{"compound": "Ho3Te2", "space_group": "Pnma", "system": "(301) surface", "method": "DFT-r2SCAN", "surface energy [J/m²]": 0.82}
{"compound": "SrGeO4H2", "space_group": "I-42d, #122", "method": "DFT-HSE06", "calculated Eg^dir [eV]": 6.26, "calculated band gap with SOC [eV]": 6.16, "ρ_calc [g/cm^3]": 4.14, "E_compound − E_competing phases [meV atom⁻¹]": 21}
{"compound": "(0001)-oriented Co2AlSi2 surface", "space_group": "P-3m1, #164", "method": "DFT-r2SCAN", "remark": "on (0001), next to Co and Si", "dissociative adsorption barrier of gas-phase H2 (r2SCAN) [eV]": 0.85, "DFT-r2SCAN energy of side-by-side H2 dissociation products [eV]": -0.46, "r2SCAN transition-state energy for H2 dissociation [eV]": 0.85}
{"compound": "Ba2Ga2Ti4O13", "space_group": "C2/m, #12", "method": "r2SCAN+U", "ρ_calc [g/cm^3]": 5.09, "E_compound − E_competing phases [meV atom⁻¹]": 19}
{"compound": "(102)-oriented YAgSb2 surface", "space_group": "P4/nmm, #129", "method": "DFT-r2SCAN", "work function [eV]": 4.16}
{"compound": "LiCdVO4", "space_group": "Cmcm, #63", "method": "r2SCAN+U", "ρ_calc [g/cm^3]": 4.53, "E_compound − E_competing phases [meV atom⁻¹]": -10}
{"compound": "PbZrO3", "space_group": "I4/m, #87", "method": "DFT-HSE06", "calculated Eg^dir [eV]": 3.38}
{"compound": "AlZr3N2", "space_group": "P63/mmc", "method": "DFT-r2SCAN", "ρ_calc [g/cm^3]": 6.11, "E_compound − E_competing phases [meV atom⁻¹]": 47, "cohesion energy [eV per atom]": 6.48, "N(EF) [per eV per atom]": 0.39}
{"compound": "pyrite-type PtN2", "system": "interstitial fluorine atom", "method": "DFT-r2SCAN", "binding energy Eb of one inserted F atom [eV]": -5.30, "excess volume of the cell with one added F atom over the pristine cell [Å^3]": 15.4, "Δμ_tot of the cell upon incorporation of a single F atom [Bohr magnetons]": 1}
{"compound": "double perovskite Sr2NiMoO6", "space_group": "I4/m, #87", "method": "r2SCAN+U", "free energy of adsorption ΔG_ads of OH [eV]": 0.54, "OER overpotential [V]": 1.14, "reaction free energy of the OH* → O* step [eV]": 2.37}
{"compound": "Ta18HgGe11", "space_group": "C2, #5", "method": "DFT-r2SCAN", "net magnetic moment μ [μB per atom]": 0.00}
{"compound": "Y2Sc2Tl2O", "space_group": "I4/mmm, #139", "method": "r2SCAN+rVV10", "ρ_calc [g/cm^3]": 7.47, "E_compound − E_competing phases [meV atom⁻¹]": -52, "cohesion energy [eV per atom]": 4.88, "N(EF) [per eV per atom]": 0.16}
{"compound": "Nb5Be2Sb", "space_group": "I4/mcm, #140", "method": "r2SCAN+rVV10", "shear modulus [GPa]": 101, "Young's modulus [GPa]": 255}
{"compound": "ErPt", "space_group": "Pnma, #62", "method": "DFT-r2SCAN", "average volume per atom [Å3/atom]": 21.2}
{"compound": "ordered Sb2Se2.625S0.375", "space_group": "P-1, #2", "system": "gap: HSE06, wavelength: 589, thickness: 500", "method": "r2SCAN+rVV10", "calculated Kane parameter Ep for the transition across the lowest direct bandgap [eV]": 0.15}
{"compound": "BaHgO2", "space_group": "R-3m, #166", "method": "r2SCAN+rVV10", "K0 [GPa]": 55}